Computed values

In5N3As2 (R-3m), P substituting for N (site 1 of 2), 16.7% P / r2SCAN / density of states N(E) averaged over approximately E_F ± 0.4 eV: 0.260 states/eV per atom
Y2PtN2 (I4/mmm), carbon incorporated on the nitrogen sublattice, 1/10 substitution / PBEsol / substitution energy: 2.95 eV
HfSn3S6Se2 (P3m1), neutral Sn interstitial, 36-atom cell / vdW-DF2 (remark: doubtful) / M_tot per cell: 0.000 Bohr magnetons
LaCuZnGa2 (I-4m2) / PBEsol / average volume per atom: 18.4 Å³ per atom
TiNbZn4 (F-43m), neutral interstitial boron atom, 24-atom host supercell / optB88-vdW / density of states N(E) averaged over approximately E_F ± 0.4 eV: 0.750 states/eV per atom
WC-type HfS, (11-20) face, 8.4 Å slab / r2SCAN+SOC / work function: 3.61 eV
MgZr2Ti (P4/mmm), (110) surface, 4.3 Å film / HSE06 (remark: doubtful: it includes the strain energy of another functional's geometry) / surface energy per unit area: 1.47 J/m2
L12 NbRh3, palladium incorporated on the rhodium sublattice, 8.33% Pd-doped / LDA (VWN) / density of states N(E) averaged over approximately E_F ± 0.4 eV: 0.652 states/eV per atom
BaLaCuS2Se (Cmcm), neutral antisite copper on the sulfur sublattice, 36-atom simulation cell, with respect to the elemental phases / r2SCAN / formation enthalpy: 5.41 eV
MnFe6Al5 (Cmmm), (010) face, 6.0 Å slab / SCAN+rVV10 (remark: doubtful: it includes the strain energy of another functional's geometry) / surface energy per unit area: 2.18 J/m2
Y3RhIn2Al3 (P-62m), (10-10) face, 6.2 Å slab / HSE12 / work function: 3.33 eV
LaPd4Ge2 (P4_2/mnm), tin incorporated on the germanium sublattice, 1/8 substitution / HSE06 / density of states N(E) averaged over approximately E_F ± 0.4 eV: 0.425 states/eV per atom